{"compound": "the reaction SiHCl2* → SiHCl* + Cl* on Mo(110)", "method": "RPBE//rev-vdW-DF2", "remark": "not checked against measurements", "reaction energy for separately adsorbed reactants and products [eV]": -1.01}
{"compound": "polar Pca2₁ phase of HfO2 with 6.25 cat.% Ce", "system": "Hf30Ce2O64 SQS supercell, one configuration, matched to the polar phase's (111) plane at +2% biaxial strain, own lowest-energy orientation", "method": "r²SCAN+rVV10", "volume per cation site [Å3]": 34.42, "half the trace of the in-plane stress tensor (tensile positive) [GPa]": 7.1}
{"compound": "clean (110) surface of tungsten", "system": "Mo(CO)6 adsorbed on a full inhibitor layer of thiophene (bound by thiophene → C4H4S*; 2.7 per nm²), less one molecule per cell,, lateral cell area: 1.48 nm²", "method": "r²SCAN+rVV10", "remark": "not checked against measurements", "molecular ΔE_ads (negative for binding) [eV]": -0.62}
{"compound": "β-Si3N4(0001) with surface densities of 6.0 nm⁻² for NH2 and 6.0 nm⁻² for NH", "system": "band of the twist of NH2 bonded to Hf and Si (one mode per cell) at the reacting site after the step N-H* + Hf(NMe2)4 → N-Hf(NMe2)3* + HNMe2, lateral cell size 1.5 nm²", "method": "DFT (PBEsol)", "remark": "not checked against measurements; the product may have lower forms", "absolute IR intensity A per cell (E-field perpendicular to the surface) [km/mol]": 0.0}
{"compound": "dissociative ionization of gaseous MoHF4 into MoF4 + H⁺ + 2 e⁻ by electron impact", "method": "r²SCAN-D4//ωB97X-D3(BJ)", "remark": "not checked against measurements", "thermochemical threshold at 0 K [eV]": 15.54}
{"compound": "HBr-adsorbed AlN(10-10) (surface density 3.2 HBr nm⁻², no preadsorbed species)", "system": "reaction HBr(g) → HBr(surface, split or whole), lateral cell area of 0.93 nm²", "method": "rev-vdW-DF2//r²SCAN+rVV10", "remark": "not checked against measurements", "mean reaction energy between zero coverage and this coverage [eV]": -3.32, "average reaction energy from 2.2 per nm² to this coverage [eV]": -3.07}
{"compound": "CsCl-type RhAl with a Σ3 (552)/(112)[1-10] asymmetric tilt grain boundary", "method": "DFT (PBEsol)", "remark": "not checked against measurements", "specific grain boundary energy [J m-2]": 1.602}
{"compound": "pair of neutral Ca and Mn atoms in vacuum", "system": "pair energy minus the sum of the isolated-atom energies, lowest state found", "method": "scalar-relativistic CCSD(T)", "remark": "not checked against measurements", "pair interaction energy at an interatomic distance of 1.2 Å [eV]": 28.78, "pair interaction energy at an interatomic distance of 1.3 Å [eV]": 19.13, "pair interaction energy at an interatomic distance of 1.4 Å [eV]": 13.08, "pair interaction energy at an interatomic distance of 1.5 Å [eV]": 9.019, "pair interaction energy at an interatomic distance of 1.6 Å [eV]": 6.509}